Simulation summary

- WTi2Ge2 [No. 127]: DFT (r2SCAN) imaginary dielectric function ε2 (interband only) at 0.5 eV 70, imaginary dielectric function ε2 (interband only) at 0.75 eV 46, imaginary dielectric function ε2 (interband only) at 1 eV 42, imaginary dielectric function ε2 (interband only) at 1.25 eV 34, imaginary dielectric function ε2 (interband only) at 1.5 eV 24, imaginary dielectric function ε2 (interband only) at 2 eV 17
- BaMg10Zn2 [Fmmm]: DFT (r2SCAN) imaginary dielectric function ε2 (interband only) at 0.5 eV 127, imaginary dielectric function ε2 (interband only) at 0.75 eV 84, imaginary dielectric function ε2 (interband only) at 1 eV 54, imaginary dielectric function ε2 (interband only) at 1.25 eV 48, imaginary dielectric function ε2 (interband only) at 1.5 eV 37, imaginary dielectric function ε2 (interband only) at 2 eV 17
- AlHf2C [No. 166]: DFT (r2SCAN) imaginary dielectric function ε2 (interband only) at 0.5 eV 22, imaginary dielectric function ε2 (interband only) at 0.75 eV 26, imaginary dielectric function ε2 (interband only) at 1 eV 24, imaginary dielectric function ε2 (interband only) at 1.25 eV 19, imaginary dielectric function ε2 (interband only) at 1.5 eV 16, imaginary dielectric function ε2 (interband only) at 2 eV 19
- GaCu5Pt2 [No. 55]: DFT (r2SCAN) imaginary dielectric function ε2 (interband only) at 0.5 eV 61, imaginary dielectric function ε2 (interband only) at 0.75 eV 71, imaginary dielectric function ε2 (interband only) at 1 eV 63, imaginary dielectric function ε2 (interband only) at 1.25 eV 35, imaginary dielectric function ε2 (interband only) at 1.5 eV 25, imaginary dielectric function ε2 (interband only) at 2 eV 15
- Sn2AuPd9 [No. 123]: DFT (r2SCAN) imaginary dielectric function ε2 (interband only) at 3 eV 11, imaginary dielectric function ε2 (interband only) at 5 eV 5.9
- BeIr5Mg2B2 [No. 127]: DFT (r2SCAN) imaginary dielectric function ε2 (interband only) at 0.5 eV 56, imaginary dielectric function ε2 (interband only) at 0.75 eV 35, imaginary dielectric function ε2 (interband only) at 1 eV 20, imaginary dielectric function ε2 (interband only) at 1.25 eV 12, imaginary dielectric function ε2 (interband only) at 1.5 eV 13, imaginary dielectric function ε2 (interband only) at 2 eV 11
- Sr2AgZn4Sn3 [P-4m2]: DFT (r2SCAN) imaginary dielectric function ε2 (interband only) at 0.5 eV 25, imaginary dielectric function ε2 (interband only) at 0.75 eV 21, imaginary dielectric function ε2 (interband only) at 1 eV 19, imaginary dielectric function ε2 (interband only) at 1.25 eV 17, imaginary dielectric function ε2 (interband only) at 1.5 eV 17, imaginary dielectric function ε2 (interband only) at 2 eV 23
- Ga2Zr2Mg [No. 127]: DFT (r2SCAN) imaginary dielectric function ε2 (interband only) at 0.5 eV 36, imaginary dielectric function ε2 (interband only) at 0.75 eV 39, imaginary dielectric function ε2 (interband only) at 1 eV 38, imaginary dielectric function ε2 (interband only) at 1.25 eV 33, imaginary dielectric function ε2 (interband only) at 1.5 eV 31, imaginary dielectric function ε2 (interband only) at 2 eV 21
- Ni2FeScC [No. 123]: DFT (r2SCAN) imaginary dielectric function ε2 (interband only) at 3 eV 12, imaginary dielectric function ε2 (interband only) at 5 eV 9.2
- Sn2ZnAu8 [No. 12]: DFT (r2SCAN) imaginary dielectric function ε2 (interband only) at 0.5 eV 132, imaginary dielectric function ε2 (interband only) at 0.75 eV 78, imaginary dielectric function ε2 (interband only) at 1 eV 58, imaginary dielectric function ε2 (interband only) at 1.25 eV 39, imaginary dielectric function ε2 (interband only) at 1.5 eV 27, imaginary dielectric function ε2 (interband only) at 2 eV 14
- ScZr3 [P63/mmc]: DFT (r2SCAN) imaginary dielectric function ε2 (interband only) at 3 eV 16, imaginary dielectric function ε2 (interband only) at 5 eV 7.3
- Al2Ga2Ca2Ba [No. 166]: DFT (r2SCAN) imaginary dielectric function ε2 (interband only) at 0.5 eV 11, imaginary dielectric function ε2 (interband only) at 0.75 eV 6.8, imaginary dielectric function ε2 (interband only) at 1 eV 6.3, imaginary dielectric function ε2 (interband only) at 1.25 eV 7.3, imaginary dielectric function ε2 (interband only) at 1.5 eV 13, imaginary dielectric function ε2 (interband only) at 2 eV 30
- InLa3O3 [No. 12]: DFT (r2SCAN) imaginary dielectric function ε2 (interband only) at 0.5 eV 6.6, imaginary dielectric function ε2 (interband only) at 0.75 eV 2.9, imaginary dielectric function ε2 (interband only) at 1 eV 7.2, imaginary dielectric function ε2 (interband only) at 1.25 eV 4.0, imaginary dielectric function ε2 (interband only) at 1.5 eV 12, imaginary dielectric function ε2 (interband only) at 2 eV 8.7
- BiAu5Sr6 [No. 65]: DFT (r2SCAN) imaginary dielectric function ε2 (interband only) at 0.5 eV 49, imaginary dielectric function ε2 (interband only) at 0.75 eV 22, imaginary dielectric function ε2 (interband only) at 1 eV 14, imaginary dielectric function ε2 (interband only) at 1.25 eV 18, imaginary dielectric function ε2 (interband only) at 1.5 eV 21, imaginary dielectric function ε2 (interband only) at 2 eV 11
- InAu4Ba [No. 12]: DFT (r2SCAN) imaginary dielectric function ε2 (interband only) at 3 eV 6.8, imaginary dielectric function ε2 (interband only) at 5 eV 5.1
- TaNiIrZn [I-4m2]: DFT (r2SCAN) imaginary dielectric function ε2 (interband only) at 3 eV 17, imaginary dielectric function ε2 (interband only) at 5 eV 12